DFT results

compound; space group; case; method; remark; result
tetragonal Mo2Al3; I4/mmm; (001) in-plane biaxial strain of +2.4%; AM05; -; DOS within ~0.2 eV of EF 0.511 states/eV per atom
PdSn3Bi3; I4mm; -; SCAN; -; DOS within ~0.2 eV of EF 0.530 states/eV per atom
WMoGeSi3; P4mm; +2.25% biaxial strain in the (001) plane; LAK; -; DOS within ~0.2 eV of EF 0.074 states/eV per atom
orthorhombic Nb2Pd4InGa; Pmmm; -; HSE06 hybrid DFT; -; DOS within ~0.2 eV of EF 0.508 states/eV per atom
tetragonal CaSr3Pd; I4mm; lattice fixed to that of BaSr3Pd; DFT (PBEsol); -; "DOS within ~0.2 eV of EF 0.748 states/eV per atom; Hill-averaged shear modulus GH 10.10 GPa; E_Hill 24.16 GPa; c11 34.05 GPa; c12 8.38 GPa; c13 5.26 GPa"
rhombohedral Ga5N2PSb2; R3m; under 10 GPa; DFT (PBEsol); -; DOS within ~0.2 eV of EF 0.272 states/eV per atom
tetragonal Au4TeSe5; I4/m; lattice fixed to that of Ag4TeSe5; rev-vdW-DF2; -; DOS within ~0.2 eV of EF 0.462 states/eV per atom
trigonal Ta4Sb2AsP; P-3m1; -; DFT (PBEsol); -; "DOS within ~0.2 eV of EF 0.544 states/eV per atom; Hill-averaged shear modulus GH 42.47 GPa; E_Hill 116.7 GPa; c11 175.9 GPa; c12 142.7 GPa; c13 141.9 GPa"
orthorhombic Pd3Al5; Pmmm; lattice fixed to that of Ag3Al5; DFT-LDA; -; DOS within ~0.2 eV of EF 0.397 states/eV per atom
La2PdAl; P4/mmm; -; r2SCAN meta-GGA; doubtful: it relaxed to a cell whose proportions differ from the given one's by over 8%; "DOS within ~0.2 eV of EF 0.752 states/eV per atom; average vF 4.283 10⁵ m/s"
orthorhombic LaRhSi2; Cmcm; -; DFT (PBEsol); -; DOS within ~0.2 eV of EF 0.541 states/eV per atom
rhombohedral GaB4NP4; R3m; -; MS2; -; DOS within ~0.2 eV of EF 0.107 states/eV per atom